Calculated properties

| Crystal | Symmetry | Case | Method | Result |
|---|---|---|---|---|
| β-Ga2O3 | C2/m, #12 | Ca(Ga)–In(Ga) pair, charge +1, spin 1, on the Ga site with 6 O at a mean 2.00 Å and the Ga site with 6 O at a mean 2.00 Å, about C1 symmetry, nucleus: Ca with 6 O at 2.13 to 2.32 Å, part of the defect, 2.32 Å from the atom with the most spin | HSE06 | quadrupole coupling eQVzz/h of ⁴³Ca 4.52 MHz; field-gradient asymmetry η 0.71; net spin on the atom (in its Voronoi cell) -0.003 electrons; net s spin on the atom (in its PAW sphere) -0.002 electrons; net d spin on the atom (in its PAW sphere) -0.003 electrons |
| monoclinic HfO2 | P21/c | Ca on Hf's site next to N on O's site, charge +1, spin 1, on the O site with 3 Hf at a mean 2.08 Å, about C1 symmetry, nucleus: Ca with 6 O at 2.14 to 2.43 Å and 1 N at 2.37 Å, part of the defect, 2.37 Å from the atom with the most spin | DD-PBE0 on HSE06 geometries | quadrupole coupling eQVzz/h of ⁴³Ca -2.89 MHz; net spin on the atom (in its Voronoi cell) 0.022 electrons |
| monoclinic ZrO2 | P21/c | Ca on Zr's site next to a vacancy of O, charge -1, spin 1/2, on the O site with 3 Zr at a mean 2.09 Å, about C1 symmetry, nucleus: Ca with 6 O at 2.19 to 2.36 Å, part of the defect, 4.06 Å from the atom with the most spin | DD-PBE0 on HSE06 geometries | quadrupole coupling eQVzz/h of ⁴³Ca -4.80 MHz; net spin on the atom (in its Voronoi cell) 0.108 electrons |